Simulation summary

TlCs$_4$F$_5$ in I4 | r2SCAN-L | enthalpy of formation -2.57 eV per atom
rhombohedral radium tin fluoride RaSnF6 in R-3, at a pressure of 3 GPa | HSE06+BSE | binding energy of the lowest zero-momentum exciton 2.046 eV | energy of the lowest optically active exciton 6.248 eV | n at 589 nm including e–h interaction 1.614
AlAg$_2$BaS$_4$ in I222 | vdW-DF-C09 | enthalpy of formation -1.14 eV per atom
AlPtTiLi in F$\bar{4}$3m | GGA-PBEsol | bulk elastic modulus 147 GPa
Nb$_3$Mo$_2$N$_5$ in P$\bar{6}$m2 | GGA-PBEsol | atomic volume 10.4 Å3/atom
AlNaAsH in P6$_3$mc | HSE | atomic volume 18.7 Å3/atom
MgRb$_2$GeO$_4$ in I$\bar{4}$ | r²SCAN | enthalpy of formation -2.18 eV per atom
AlNiSb in F$\bar{4}$3m | LDA | enthalpy of formation -0.41 eV per atom